First-principles data

crystal & symmetry & case & functional & remark & result \\
\hline
Ti2CrIr & Fm-3m & (110) surface, 4.3 Å film & DFT (r2SCAN) & - & surface energy 2.11 J/m² \\
KAgReBrCl5 & P1 & - & DFT (r2SCAN) & - & mean distance from Br to its nearest neighbour 2.529 Å \\
ScTiNi2 & P4/mmm & Pt on the Ni site (PtNi), x_Pt = 12.5% & DFT (r2SCAN) & - & density of states within about 0.4 eV of the Fermi level 0.851 states/eV per atom \\
TaRhCu4 & F-43m & - & BLYP & - & formation energy -0.12 eV per atom \\
SnGe5C2 & Cm & N substituting for C (next to 2 Ge and 2 Sn), 1 in 8 & DFT (LDA) & - & density of states within about 0.4 eV of the Fermi level 0.138 states/eV per atom \\
WFe2Al & P4/mmm & (110) face, 12.1-Å-thick slab & DFT (r2SCAN) & - & surface energy 2.66 J/m² \\
Ag2InGaSe2Te2 & C2 & (100) face, 9.3-Å-thick slab & hybrid DFT (HSE06) & doubtful: the cells may differ in a second way, such as a distortion that only some of them made, so their differences needn't come from the stated change & calculated band gap 2.20 eV \\
Rb2TaCl6 & Fm-3m & (111) surface, 23.0 Å film & DFT (r2SCAN) & - & surface energy 0.09 J/m² \\
Zr2NiGe2 & C2/m & Fe substituting for Ni, 1 in 6 & hybrid DFT (HSE06) & - & density of states within about 0.4 eV of the Fermi level 0.355 states/eV per atom \\
NbRhCo4 & F-43m & - & DFT (r2SCAN) & - & density of states within about 0.4 eV of the Fermi level 1.025 states/eV per atom; spin polarisation near the Fermi level -60.48 %; largest spin moment on one atom 1.778 μB \\
Ta2S & P4/nmm & atomically thin sheet, thickness of 2 layers & r2SCAN+D3(BJ) & - & density of states within about 0.2 eV of the Fermi level 0.550 states/eV per atom \\
TiTa6W5 & Immm & (001) surface, 13.6 Å film & DFT (r2SCAN) & - & work function 4.85 eV \\
Mg9In2Al & P4/mmm & Ga on the Mg site (GaMg) (site 1 of 4), substitution level 1/36 & hybrid DFT (HSE06) & - & density of states within about 0.4 eV of the Fermi level 0.352 states/eV per atom \\
KRhF6 & R-3m & (11-20) face, 11.3-Å-thick slab & DFT (r2SCAN) & - & largest spin moment on one atom 1.280 μB \\
HfRhNiZn & I-4m2 & Zr substituting for Hf, 1 in 8 & DFT (r2SCAN) & - & substitution energy 0.13 eV \\
Bi3Sb3O3AsS5 & Cmm2 & intermediate pair configuration & r2SCAN+D3(BJ) & - & lattice constant a 5.525 Å; lattice constant b 16.57 Å; lattice constant c 13.58 Å; shortest distance between the two As atoms 5.423 Å \\